Simulation summary

| Compound | Space group | Functional | Calculated electronic band gap [eV] | measured |
|---|---|---|---|---|
| corundum-type In2O3 | R-3c | hybrid DFT (HSE06) | 2.8 | optical gap = 3.7 eV (corundum (α)) |
| Ag2HgSnTe3S | Cm, no. 8 | G0W0 with spin-orbit coupling | 0.3 | - |